Simulation summary

With optB86b-vdW, we obtain for the (100) surface plane of NiLaSiN (space group P4/nmm) (slab thickness = 5.7 Å) a WF of 3.24 eV.
With PBEsol, we obtain for the (100) surface of paramontroseite VO2 (space group Pnma) (4.6 Å film) a WF of 5.45 eV. As measured, VO2 (P21/c) has a work function of 4.81 eV.
Calculations on the (110) surface plane of InMgBa4 (space group P4/mmm) (slab thickness = 9.0 Å) with r²SCAN yield a WF of 2.56 eV.
With PBEsol, we obtain for a neutral Va_I center in a sheet of Sc2S2BrI (36-atom simulation cell) (remark: doubtful) a WF of 4.49 eV.
With PBEsol, we obtain for the (110) surface plane of PdRu4Si5 (space group P4/mmm) (slab thickness = 4.1 Å) a WF of 4.91 eV.
Calculations on the (10-10) surface of LaRu2NiGa4 (space group R-3m) (6.0 Å film) with PBEsol yield a WF of 3.99 eV.
With r2SCAN+rVV10, we obtain for the (001) surface plane of ZrMgSb (space group P4/nmm) (slab thickness = 14.7 Å) a WF of 3.85 eV.
Calculations on a neutral Va_Cl center in a sheet of AgBrCl (36-atom simulation cell) with r²SCAN (remark: doubtful) yield a WF of 6.70 eV.
Calculations on the (10-10) surface plane of Sc2C (space group P-3m1) (slab thickness = 11.4 Å) with PBEsol yield a WF of 2.79 eV.
With PBEsol, we obtain for the (100) surface plane of In2CdGeAs4 (space group I-42m) (slab thickness = 15.1 Å) a WF of 4.01 eV.
Calculations on the (0001) surface plane of 9R Cu (slab thickness = 12.4 Å) with r2SCAN+D3(BJ) (remark: doubtful: the k-mesh, or the interpolation on it, may be too coarse) yield a WF of 4.97 eV. Measurements on Cu (Fm-3m) find a work function of 4.7 eV (photoelectric).
With vdW-DF3-opt1, we obtain for the (11-20) surface plane of InZn2Sr (space group R3m) (slab thickness = 8.8 Å) a WF of 3.67 eV.